First-principles data

monoclinic Tb3Y2Ru2O12 in No. 12; PBEsol; mean distance from Y to its 6 nearest neighbours 2.309 Å; mean distance from Tb to its 6 nearest neighbours 2.264 Å
monoclinic La2Y2LuP5 in No. 12; r2SCAN; mean distance from Y to its 6 nearest neighbours 2.890 Å; mean distance from La to its 6 nearest neighbours 2.950 Å
monoclinic YMoN3 in No. 11; HSE06; mean distance from Y to its 6 nearest neighbours 2.362 Å